Simulation summary

Task: estimate the r2SCAN result for KErO2 (space group R-3m) (absolute temperature 300 K).
Answer: frequency below which phonons contribute 50% of κL in 100 nm grains 108 cm-1 and frequency below which phonons contribute 90% of κL in 100 nm grains 173 cm-1

Q: What does r2SCAN+U give for NiRhAsO6 (space group P-31c) (absolute temperature 600 K)?
A: The frequency below which phonons contribute 50% of κL in 100 nm grains is 107 cm-1 and the frequency below which phonons contribute 90% of κL in 100 nm grains is 231 cm-1.

Task: estimate the r2SCAN result for PdSb2O6 (space group P4_2/mnm) (absolute temperature 300 K).
Answer: frequency below which phonons contribute 50% of κL in 100 nm grains 114 cm-1 and frequency below which phonons contribute 90% of κL in 100 nm grains 211 cm-1

Q: What does r2SCAN+rVV10 give for InSiTe3 (space group C2/m) (absolute temperature 600 K)?
A: The frequency below which phonons contribute 50% of κL in 100 nm grains is 31 cm-1 and the frequency below which phonons contribute 90% of κL in 100 nm grains is 63 cm-1.

Task: estimate the r2SCAN+rVV10 result for half-Heusler GdPdBi (absolute temperature 300 K).
Answer: frequency below which phonons contribute 50% of κL in 100 nm grains 67 cm-1 and frequency below which phonons contribute 90% of κL in 100 nm grains 115 cm-1

Task: estimate the r2SCAN+U result for MgNi2TeO6 (space group P2_1/c) (absolute temperature 300 K).
Answer: frequency below which phonons contribute 50% of κL in 100 nm grains 74 cm-1 and frequency below which phonons contribute 90% of κL in 100 nm grains 335 cm-1

Q: What does r2SCAN+U give for SrFe3(P2O7)2 (space group P2_1/c) (absolute temperature 600 K)?
A: The frequency below which phonons contribute 50% of κL in 100 nm grains is 65 cm-1 and the frequency below which phonons contribute 90% of κL in 100 nm grains is 216 cm-1.

Q: What does r2SCAN+rVV10 give for o-silicon phosphide (absolute temperature 600 K)?
A: The frequency below which phonons contribute 50% of κL in 100 nm grains is 107 cm-1 and the frequency below which phonons contribute 90% of κL in 100 nm grains is 206 cm-1.

Q: What does r2SCAN give for spinel hafnium(IV) nitride (absolute temperature 300 K)?
A: The frequency below which phonons contribute 50% of κL in 100 nm grains is 90 cm-1 and the frequency below which phonons contribute 90% of κL in 100 nm grains is 262 cm-1.

Q: What does r2SCAN+U give for CoSnTeO6 (space group P-31c) (absolute temperature 600 K)?
A: The frequency below which phonons contribute 50% of κL in 100 nm grains is 85 cm-1 and the frequency below which phonons contribute 90% of κL in 100 nm grains is 289 cm-1.

Task: estimate the r2SCAN+U result for Rb2CrF5 (space group Pnma) (absolute temperature 300 K).
Answer: frequency below which phonons contribute 50% of κL in 100 nm grains 47 cm-1 and frequency below which phonons contribute 90% of κL in 100 nm grains 250 cm-1

Task: estimate the r2SCAN result for Er2OS2 (space group P2_1/c) (absolute temperature 300 K).
Answer: frequency below which phonons contribute 50% of κL in 100 nm grains 55 cm-1 and frequency below which phonons contribute 90% of κL in 100 nm grains 165 cm-1

Q: What does r2SCAN+U give for CaNi2O3(O2) (space group Pmmn) (absolute temperature 300 K)?
A: The frequency below which phonons contribute 50% of κL in 100 nm grains is 97 cm-1 and the frequency below which phonons contribute 90% of κL in 100 nm grains is 263 cm-1.

Task: estimate the r2SCAN+rVV10 result for CaIn2P2 (space group R-3m) (absolute temperature 300 K).
Answer: frequency below which phonons contribute 50% of κL in 100 nm grains 65 cm-1 and frequency below which phonons contribute 90% of κL in 100 nm grains 185 cm-1

Task: estimate the r2SCAN result for ThSiO4 (space group I41/amd) (at 300 K).
Answer: frequency below which phonons contribute 50% of κL in 100 nm grains 79 cm-1 and frequency below which phonons contribute 90% of κL in 100 nm grains 300 cm-1

Q: What does r2SCAN give for monoclinic aluminium niobate (space group C2/m) (absolute temperature 600 K)?
A: The frequency below which phonons contribute 50% of κL in 100 nm grains is 105 cm-1 and the frequency below which phonons contribute 90% of κL in 100 nm grains is 368 cm-1.